First-principles data

HSE06 on r2SCAN geometries run on amorphous InGaZnO4 (cooled at 270 K/ps), O atom (bonded to 1 In, 1 Ga and 1 Zn; 2.67 Å from the defect) at an O vacancy (charge +2; the missing O was bonded to 2 In and 2 Zn; nearest metals In at 2.2 Å, In at 2.4 Å, Zn at 2.7 Å, Zn at 2.9 Å and Zn at 3.1 Å) (remark: such values missed their lab check; a learned potential made the glass) finished: ¹⁷O quadrupolar coupling constant C_Q = 6.18 MHz